First-principles data

compound, space group, method, result
NiMn2TaO6, P1, r²SCAN, calculated density 6.87 g/cm3; energy relative to the most stable decomposition products 65 meV/atom; cohesive energy 5.81 eV atom⁻¹
MgTi10H8, I4/mmm, GGA-PBE, calculated density 4.14 g/cm3; energy relative to the most stable decomposition products 48 meV/atom; cohesive energy 4.08 eV atom⁻¹; DOS at EF 0.91 per eV per atom
CrAgRb2F6, "Fm-3m, cubic", r2SCAN+U, calculated density 4.62 g/cm3; energy relative to the most stable decomposition products -35 meV/atom
HgLuTlTe3, "Cmcm, orthorhombic", r2SCAN+rVV10, calculated density 8.42 g/cm3; energy relative to the most stable decomposition products 26 meV/atom; cohesive energy 3.33 eV atom⁻¹
type-a potassium copper fluoride, -, GGA-PBE, calculated density 3.73 g/cm3; energy relative to the most stable decomposition products -34 meV/atom; cohesive energy 3.67 eV atom⁻¹
Ni4TbLaSb4, "P4mm, tetragonal", r²SCAN, calculated density 8.58 g/cm3; energy relative to the most stable decomposition products 48 meV/atom; DOS at EF 0.39 per eV per atom
BaMo(PO4)2, C2/m, r2SCAN+rVV10, calculated density 4.22 g/cm3; energy relative to the most stable decomposition products -7 meV/atom; cohesive energy 5.81 eV atom⁻¹
LiScGe2O6, R3, r²SCAN, calculated density 5.09 g/cm3; energy relative to the most stable decomposition products 108 meV/atom; cohesive energy 5.37 eV atom⁻¹